(0001) surface of β-Si3N4 bearing 6.0 NH2 and 6.0 NH per square nanometer, band of the Si-N stretch of NH2 bonded to Si (mixed with the motion of the slab's own bonds; 6 modes per cell) at the reacting site before the step N-MoF5* + N2H4 → N-MoF4(NHNH2)* + HF (earlier: MoF6 binds at N-H and loses F as HF; one surface proton had also moved), simulation cell of 1.5 nm² by r2SCAN+rVV10 (remark: less sure, as it couples to atoms that were held) → weight of the assigned motion in the band 73 %
otherwise H-terminated Ge(110), reaction SnCl3* + H* → SnCl2* + HCl(g) (elimination from an adsorbed fragment; the group's Cl leaves with the other site's H) at two bonded surface atoms (Ge-SnCl3 and Ge-H), surface supercell of 1.36 nm² by HSE06-D3(BJ)//r2SCAN+rVV10 (remark: not checked against measurements; the path's product lies well above the lowest) → ΔE to the non-interacting products (reaction energy) 2.04 eV